With r²SCAN, we obtain for Zn4Pb3S5Se2 (R3m, rhombohedral) a directionally averaged hole effective mass (harmonic mean) of 2.179 m0. Calculations on Ag2SiO3 (P212121) with GGA-PBEsol yield a calculated energy band gap of 0.56 eV. With LDA, we obtain for Pt4NiHg (P4/mmm) a cell volume per atom of 14.6 A^3/atom. With LDA, we obtain for Na3Sr3Sb2Bi (P-62m) a cell volume per atom of 30.1 A^3/atom. With rVV10, we obtain for Ti2TaS2Se4 (Cm, monoclinic) a cell volume per atom of 21.8 A^3/atom. Calculations on Sr3B2O6 (R-3c, rhombohedral) with GGA-PBEsol yield a calculated minimum direct band gap of 4.572 eV. Calculations on CoTlCl3 (P63/mmc, hexagonal) (up-up-down-down magnetic structure) with WC yield a magnetic moment per atom of 0.00 Bohr magnetons per atom. With vdW-DF2, we obtain for CoFe3PtNi (Pm) a magnetic moment per atom of 1.77 Bohr magnetons per atom. Calculations on In2Al3CuSe8 (P-4, tetragonal) with mBJ yield a directionally averaged hole effective mass (harmonic mean) of 2.024 m0. Calculations on Co3Ni3Al5Ge (Cmm2) with MACE-MPA-0 (machine-learned potential) yield a G_H of 76.59 GPa, a Young's modulus E in the Hill approximation of 200.9 GPa, a ν_H of 0.311, a longitudinal sound velocity v_l (polycrystalline) of 6.540 km s⁻¹, a transverse wave speed c_T in a polycrystalline solid of 3.422 km s⁻¹ and a Θ_D (elastic) of 499.8 K. Calculations on Zn2CdPb4STe6 (Cm) with SOGGA11-X yield a calculated minimum direct band gap of 2.828 eV. With r²SCAN, we obtain for Al2HfF8 (C2/m, monoclinic) (under biaxial strain of +2% in the (010) plane) a directionally averaged hole effective mass (harmonic mean) of 2.178 m0, a strain energy per atom of 4.572 meV atom⁻¹ and an average in-plane stress (tensile positive) of 3.228 GPa. With SevenNet-l3i5 (machine-learned potential), we obtain for Pb7S5Se2 (R-3m) an elastic constant C44 of 35.37 GPa, a ν_H of 0.296, a longitudinal sound velocity v_l (polycrystalline) of 3.312 km s⁻¹, a transverse wave speed c_T in a polycrystalline solid of 1.781 km s⁻¹ and a Θ_D (elastic) of 195.1 K. With r²SCAN, we obtain for HgZn6Se7 (R3m) a directionally averaged hole effective mass (harmonic mean) of 0.365 m0. With GGA-PBEsol, we obtain for Co2AlNb (Amm2, orthorhombic) a cell volume per atom of 12.7 A^3/atom. With LDA, we obtain for MnCrGe (P63/mmc, hexagonal) (remark: doubtful: it includes the strain energy of another functional's geometry) a formation energy per atom of 0.05 eV/atom. With WC, we obtain for W3TaSe8 (Imm2, orthorhombic) a calculated energy band gap of 0.00 eV. Calculations on Al3RhIr2Zr3 (P-62m, hexagonal) with optB88-vdW yield a DOS within ~0.2 eV of E_F of 0.532 states/eV per atom. Calculations on CO2 (C2/c, monoclinic) (external pressure of 1.5 GPa) with HSE06+D3(BJ) yield a calculated minimum direct band gap of 8.417 eV. Calculations on NiRu2Ti (P4/mmm, tetragonal) with GGA-PBEsol yield a Θ_D (elastic) of 481.2 K. Calculations on SnZnCu2SSe3 (P1, triclinic) with r²SCAN yield a longest Zn bond length in the first coordination shell of 2.471 Å. With PET-OMat-S (machine-learned potential), we obtain for Ni7Mo (P-6m2, hexagonal) (under biaxial strain of +0.5% in the (0001) plane) a strain energy per atom of 0.691 meV atom⁻¹ and an average in-plane stress (tensile positive) of 1.934 GPa. With SevenNet-l3i5 (machine-learned potential), we obtain for Ga2BaP2O7 (R32, rhombohedral) (remark: doubtful: the cell's symmetry or starting geometry may have kept it from a lower structure) a formation energy per atom of -1.99 eV/atom. Calculations on ordered Zr0.5Ti0.5PdSi (R3m, rhombohedral) (under biaxial strain of +2.4% in the (11-20) plane) with PET-OMat-S (machine-learned potential) yield a cell volume per atom of 18.4 A^3/atom.